Simulation summary

Within DFT (PBEsol), a neutral Mg-on-Ga antisite (site 2 of 2) in Mg₂Ga [P31m] (54-atom cell) is found to have a density of states within about 0.4 eV of the Fermi level of 0.344 states/eV per atom. Au substituting for Cu (site 2 of 3) in TiCu3Zn4 [P4/mmm] (1 in 12) was studied in HISS (remark: doubtful: the cells may be in different spin or electronic states, so their differences needn't come from the stated change), where its density of states within about 0.4 eV of the Fermi level equals 0.335 states/eV per atom. A neutral vacancy on the Pt sublattice (site 2 of 4) in HfMn₂Pt₉ [P4/mmm] (24-atom cell) was studied in BLYP, where its density of states within about 0.4 eV of the Fermi level equals 0.684 states/eV per atom, its spin polarisation near the Fermi level equals 26.30 %, its net spin moment of the cell equals 16.56 μB and its largest spin moment on one atom equals 3.790 μB. PdCo₃SiGe₃ [Cm] was studied in r²SCAN+rVV10, where its density of states within about 0.4 eV of the Fermi level equals 0.521 states/eV per atom. Within DFT-LDA, Pb replacing Ag in Y₂PdAg [Fm3̄m] (25% Pb) is found to have a density of states within about 0.4 eV of the Fermi level of 0.756 states/eV per atom. Within HSE12s, Ta₂WSnS₈ [P1] is found to have a density of states within about 0.4 eV of the Fermi level of 0.304 states/eV per atom. Within LDA+SOC, Al replacing Ga (site 1 of 2) in Ti₈Ga₄CN₃ [P3̄m1] (25% Al) is found to have a density of states within about 0.4 eV of the Fermi level of 0.433 states/eV per atom. A neutral vacancy on the In sublattice (site 3 of 8) in Au₅In₈Sb₂ [Cm] (45-atom cell) was studied in DFT (PBEsol) (remark: doubtful), where its density of states within about 0.4 eV of the Fermi level equals 0.347 states/eV per atom. A neutral vacancy on the Pd sublattice (site 2 of 5) in Sc₃Pd₁₂Sb [P4/mmm] (32-atom cell) was studied in DFT (r2SCAN), where its density of states within about 0.4 eV of the Fermi level equals 0.438 states/eV per atom. Within r²SCAN+SOC, ordered Sc₄SnSe₁.₅S₁.₅ [C2/m] is found to have a density of states within about 0.4 eV of the Fermi level of 0.446 states/eV per atom. Within DFT (PBEsol), YRhGa [Pnma] is found to have a density of states within about 0.4 eV of the Fermi level of 0.581 states/eV per atom. A neutral Pd vacancy (site 3 of 7) in Pd13Ag3 [Amm2] (32-atom cell) was studied in DFT (r2SCAN), where its density of states within about 0.4 eV of the Fermi level equals 1.315 states/eV per atom. Within r²SCAN+rVV10, a neutral Co-on-Ta antisite in ordered Ta₀.₅Nb₀.₅Ru₂Co [Pmm2] (32-atom cell) is found to have a density of states within about 0.4 eV of the Fermi level of 0.947 states/eV per atom, a spin polarisation near the Fermi level of -18.53 %, a net spin moment of the cell of 15.41 μB and a largest spin moment on one atom of 1.986 μB. Within DFT (r2SCAN), neutral interstitial Sr in SrCuTeO₆ [P312] (27-atom cell) is found to have a density of states within about 0.4 eV of the Fermi level of 0.128 states/eV per atom and a largest spin moment on one atom of 0.988 μB. Within DFT (r2SCAN), YFeSi [P4/nmm] is found to have a density of states within about 0.4 eV of the Fermi level of 0.767 states/eV per atom. Vanadium replacing In in TiAl3-type Pd₃In [I4/mmm] (1 in 8) was studied in DFT (PBEsol), where its density of states within about 0.4 eV of the Fermi level equals 0.630 states/eV per atom, its spin polarisation near the Fermi level equals 7.81 % and its largest spin moment on one atom equals 0.929 μB. Within hybrid DFT (HSE06), a neutral Ti-on-W antisite in Ti₂W [P3̄m1] (27-atom cell) is found to have a density of states within about 0.4 eV of the Fermi level of 1.009 states/eV per atom. A neutral Ag vacancy (site 2 of 5) in Ag5In3 [P3m1] (32-atom cell) was studied in N12, where its density of states within about 0.4 eV of the Fermi level equals 0.339 states/eV per atom. Within DFT (r2SCAN), Ru₃CoNi₂Al₆ [Amm2] (remark: doubtful) is found to have a density of states within about 0.4 eV of the Fermi level of 0.402 states/eV per atom. A neutral Ti-on-Ni antisite (8-fold site) in TiNi₂Te₃ [P2₁/m] (24-atom cell) was studied in hybrid DFT (HSE06), where its density of states within about 0.4 eV of the Fermi level equals 0.345 states/eV per atom. Cu₃Ru₃NbIr [P3m1] was studied in LDA (VWN), where its density of states within about 0.4 eV of the Fermi level equals 0.771 states/eV per atom. Zn replacing Cu in BaLaCuO₄ [I4mm] (1 in 5) was studied in DFT (r2SCAN) (remark: doubtful: the average over energy may be far from the value at the Fermi level itself, and can even change the other way), where its density of states within about 0.4 eV of the Fermi level equals 0.258 states/eV per atom. Within hybrid DFT (HSE06), In substituting for Pd in δ-Pd2Al3 [P-3m1] (1 in 18) is found to have a density of states within about 0.4 eV of the Fermi level of 0.184 states/eV per atom. Within hybrid DFT (HSE06), Pb replacing Sn in NiCuSn₂ [P3̄m1] (1 in 18) is found to have a density of states within about 0.4 eV of the Fermi level of 0.313 states/eV per atom.